{"compound": "the reaction Ru(CO)4* → Ru(CO)3* + CO* on Al-terminated RuAl(100) precovered with 14.9 Al per nm²", "system": "1.07 nm² cell", "method": "rev-vdW-DF2", "remark": "the layer is metastable", "Ru–C distance in the transition state, breaking bond [Å]": 2.96, "modulus of the imaginary harmonic frequency of the transition structure on a rigid slab [cm^-1]": 38, "Bader charge on the adsorbate in the transition state (net) [e]": -4.06, "ZPVE correction to the forward barrier height [eV]": -0.02}
{"compound": "reaction Ru(dmbd)(CO)3* → Ru(dmbd)(CO)2* + CO* on Ru(0001) precovered with 3.8 CO per nm²", "system": "1.59 nm² cell, dmbd: 2,3-dimethylbutadiene", "method": "rev-vdW-DF2", "Ru–C distance in the transition state, breaking bond [Å]": 2.47, "modulus of the imaginary harmonic frequency of the transition structure on a rigid slab [cm^-1]": 71, "Bader charge on the adsorbate in the transition state (net) [e]": -1.01, "ZPVE correction to the forward barrier height [eV]": 0.09}